Computed values

B2GP-PLYP-D3(BJ)//ωB97X-D3(BJ) gives the fragmentation of an isolated Mo(CF3)F5 molecule into MoF5⁻ and CF3 upon electron attachment (remark: not checked against measurements) a thermochemical threshold energy at 0 K of -2.34 eV.

ωB97M-V//ωB97X-D3(BJ) predicts that the gas-phase ion-pair dissociation e⁻ + CHF2Cl → CHF2⁺ + Cl⁻ + e⁻ (remark: not checked against measurements) has a thermochemical threshold energy at 0 K of 8.72 eV.

CCSD(T)//ωB97X-D3(BJ) gives the gas-phase ion-pair formation e⁻ + CHF2CF2CH2F → CH2FCF2⁻ (as loosely held pieces) + CHF2⁺ + e⁻ (parent molecule: 1,1,2,2,3-pentafluoropropane) (remark: not checked against measurements) a thermochemical threshold energy at 0 K of 10.42 eV.

r2SCAN-D4//ωB97X-D3(BJ) gives the gas-phase dissociative electron attachment e⁻ + C2F5Br → CF3CFBr + F⁻ (parent molecule: bromopentafluoroethane) (remark: not checked against measurements) a thermochemical threshold energy at 0 K of 1.52 eV.

ωB97M-V//ωB97X-D3(BJ) gives the gas-phase electron-impact dissociative ionization e + SnF2 → SnF⁺ + F + 2e (remark: not checked against measurements) a thermochemical threshold energy at 0 K of 12.44 eV.

ωB97M-V//ωB97X-D3(BJ) predicts that the gas-phase dissociative electron attachment e⁻ + MgCl(OSiMe3) → Mg(OSiMe3)⁻ + Cl (remark: not checked against measurements) has a thermochemical threshold energy at 0 K of 3.39 eV.

ωB97M-V//ωB97X-D3(BJ) predicts that the gas-phase dissociative electron attachment e⁻ + MoO(OH) → MoO + OH⁻ (remark: not checked against measurements) has a thermochemical threshold energy at 0 K of 3.25 eV.

CCSD(T)//ωB97X-D3(BJ) predicts that the gas-phase dissociative ionization e⁻ + SbO2Cl → SbOCl + O⁺ + 2 e⁻ (remark: not checked against measurements) has a thermochemical threshold energy at 0 K of 15.79 eV.

PBE0-D3(BJ)//ωB97X-D3(BJ) gives the gas-phase ion-pair formation e⁻ + PEt → P⁻ + C2H5⁺ + e⁻ (remark: not checked against measurements) a thermochemical threshold energy at 0 K of 10.05 eV.

CCSD(T)//ωB97X-D3(BJ) predicts that the gas-phase dissociative electron attachment e⁻ + AsH2(NMe2) → AsH(NMe2)⁻ + H (remark: not checked against measurements) has a thermochemical threshold energy at 0 K of 1.90 eV.

CCSD(T)//ωB97X-D3(BJ) predicts that the gas-phase ion-pair formation e⁻ + SiH3(OSiMe3) → SiH3⁻ + OSiMe3⁺ (rearranged) + e⁻ (remark: not checked against measurements) has a thermochemical threshold energy at 0 K of 10.19 eV.

CCSD(T)//ωB97X-D3(BJ) predicts that the electron-induced loss of a singly charged hydrogen cation from gas-phase BH2(PH3) leaving neutral BH(PH3) and 2 free electrons (remark: not checked against measurements) has a thermochemical threshold energy at 0 K of 17.79 eV.

PBE0-D3(BJ)//ωB97X-D3(BJ) predicts that the gas-phase dissociative electron attachment e⁻ + Zn(OSiMe3)2 → Zn(OSiMe3)⁻ + OSiMe3 (remark: not checked against measurements) has a thermochemical threshold energy at 0 K of 2.40 eV.

PBE0-D3(BJ)//ωB97X-D3(BJ) gives the gas-phase dissociative ionization e⁻ + CH2(SiMe3)2 → (CH3)3SiCH2Si(CH2)(CH3)2 + H⁺ + 2 e⁻ (parent molecule: bis(trimethylsilyl)methane) (remark: not checked against measurements) a thermochemical threshold energy at 0 K of 17.80 eV.

B2GP-PLYP-D3(BJ)//ωB97X-D3(BJ) gives the electron-induced loss of a singly charged bromine cation from gas-phase MoBr(CO) leaving neutral Mo(CO) and 2 free electrons (remark: not checked against measurements) a thermochemical threshold energy at 0 K of 16.00 eV.

r2SCAN-D4//ωB97X-D3(BJ) gives the gas-phase ion-pair dissociation e⁻ + FCN → CN⁺ + F⁻ + e⁻ (parent molecule: cyanogen fluoride) (remark: not checked against measurements) a thermochemical threshold energy at 0 K of 15.91 eV.

r2SCAN-D4//ωB97X-D3(BJ) gives the gas-phase dissociative electron attachment e⁻ + BH2(vinyl) → BH(vinyl)⁻ (rearranged) + H (remark: not checked against measurements) a thermochemical threshold energy at 0 K of 1.99 eV.

ωB97M-V//ωB97X-D3(BJ) predicts that the gas-phase electron-impact dissociative ionization e + LuF3 → LuF2⁺ + F + 2e (remark: not checked against measurements) has a thermochemical threshold energy at 0 K of 13.43 eV.

r2SCAN-D4//ωB97X-D3(BJ) gives the gas-phase dissociative ionization e⁻ + i-C3F7I → CF3CFI + CF3⁺ + 2 e⁻ (parent molecule: heptafluoro-2-iodopropane) a thermochemical threshold energy at 0 K of 12.49 eV.

B2GP-PLYP-D3(BJ)//ωB97X-D3(BJ) gives the gas-phase dissociative electron attachment e⁻ + MoCl4(OiPr) → MoCl3(OiPr) + Cl⁻ (remark: not checked against measurements) a thermochemical threshold energy at 0 K of -0.92 eV.

ωB97M-V//ωB97X-D3(BJ) gives the gas-phase DEA reaction WO(OH) + e⁻ → W(OH)⁻ + O (remark: not checked against measurements) a thermochemical threshold energy at 0 K of 6.60 eV.

r2SCAN-D4//ωB97X-D3(BJ) gives the gas-phase ion-pair formation e⁻ + TaI5 → TaI4⁺ + I⁻ + e⁻ (remark: not checked against measurements) a thermochemical threshold energy at 0 K of 5.52 eV.

r2SCAN-D4//ωB97X-D3(BJ) predicts that the gas-phase ion-pair formation e⁻ + PtHMe3 → PtHMe2⁺ + CH3⁻ + e⁻ (remark: not checked against measurements) has a thermochemical threshold energy at 0 K of 8.70 eV.

r2SCAN-D4//ωB97X-D3(BJ) predicts that the electron-induced loss of a singly charged iodine cation from gas-phase CF2ICF2I leaving neutral CF2ICF2 and 2 free electrons (parent molecule: tetrafluoro-1,2-diiodoethane) has a thermochemical threshold energy at 0 K of 12.39 eV.

CCSD(T)//ωB97X-D3(BJ) predicts that dissociative electron attachment to gas-phase IrO3 yielding O⁻ and IrO2 (remark: not checked against measurements; spin-contaminated) has a thermochemical threshold energy at 0 K of 2.77 eV.

CCSD(T)//ωB97X-D3(BJ) predicts that the ionizing electron–TaF3(NH2) collision producing TaF3 + NH2⁺ + 2e in the gas phase (remark: not checked against measurements) has a thermochemical threshold energy at 0 K of 14.73 eV.

r2SCAN-D4//ωB97X-D3(BJ) gives the gas-phase dissociative ionization e⁻ + TiCl3(OPh) → TiCl2(OPh)⁺ + Cl + 2 e⁻ (remark: not checked against measurements; a ground state's spin is unsure) a thermochemical threshold energy at 0 K of 11.95 eV.

B2GP-PLYP-D3(BJ)//ωB97X-D3(BJ) predicts that the gas-phase dissociative ionization e⁻ + SiF3(NEt2) → SiF3 + NEt2⁺ (rearranged) + 2 e⁻ (remark: not checked against measurements) has a thermochemical threshold energy at 0 K of 9.56 eV.

r2SCAN-D4//ωB97X-D3(BJ) gives the gas-phase dissociative ionization e⁻ + ZnCl2(NMe3) → ZnCl(NMe3) + Cl⁺ + 2 e⁻ (remark: not checked against measurements) a thermochemical threshold energy at 0 K of 17.66 eV.

r2SCAN-D4//ωB97X-D3(BJ) predicts that the gas-phase dissociative electron attachment e⁻ + Mo(O)Me → MoMe⁻ + O (remark: not checked against measurements) has a thermochemical threshold energy at 0 K of 5.73 eV.

ωB97M-V//ωB97X-D3(BJ) predicts that the gas-phase ion-pair dissociation e⁻ + PHF → PH⁺ + F⁻ + e⁻ (remark: not checked against measurements) has a thermochemical threshold energy at 0 K of 11.40 eV.

ωB97M-V//ωB97X-D3(BJ) gives the gas-phase ion-pair dissociation e⁻ + TaF5(CO) → TaF4(CO)⁺ + F⁻ + e⁻ (remark: not checked against measurements) a thermochemical threshold energy at 0 K of 9.91 eV.